Computed values

With r²SCAN, we obtain for cleavage through a sheet of Pt on Ru sites in the (0001) plane of Ru (P6_3/mmc) (Pt coverage 3.95 atoms nm⁻² or 1 per 4 primitive 1×1 cells, no net cell charge, cleavage through a 2.13 Å interlayer gap) (remark: not checked against measurements) a rigid ΔW_sep per Pt atom (doped minus pure crystal) of -0.88 eV, a σ_max of the rigid traction–separation curve of 37.3 GPa and a relative change in peak traction with respect to the pure crystal of -5.9 %.
Calculations on cleavage through a sheet of Pt on Rh sites in the (111) plane of Rh (Fm-3m) (Pt coverage 4.0 atoms nm⁻² or 1 per 4 primitive 1×1 cells, no net cell charge, cleavage through a 2.19 Å interlayer gap) with RPBE on rescaled r2SCAN geometries (remark: not checked against measurements; may be of another magnetic state) yield a rigid ΔW_sep per Pt atom (doped minus pure crystal) of -0.34 eV, a maximum traction under rigid separation (estimated at the r2SCAN peak-traction opening) of 28.7 GPa and a relative change in peak traction compared with the pure crystal, estimated at the r2SCAN peak opening of -3.7 %.